First-principles data

[PBEsol ΔSCF on r²SCAN+rVV10 geometries] clean Co(0001) surface, surface Co atom (bonded to 9 Co, and to O of the adsorbate; 0.2 Å above the adsorbate-free surface's top heavy atom; one of 2 alike) beside intact adsorbed O3, 1.19 nm⁻² coverage (remark: at best metastable, as a reacted form is lower; about the mean of a spin-split line): XPS chemical shift of Co 2p3/2 from the substrate component = 0.06 eV